Computed values

Task: estimate the PBEsol result for indium replacing germanium (InGe) (next to 1 Ge and 3 Sn) in SnGe3 [R3m] (site fraction 1/21) (remark: doubtful: it includes the strain energy of another functional's geometry).
Answer: substitution energy 0.76 eV

Task: estimate the MACE-MPA-0 (machine-learned potential) result for Pt2GeSi [P4mm].
Answer: bulk modulus 179 GPa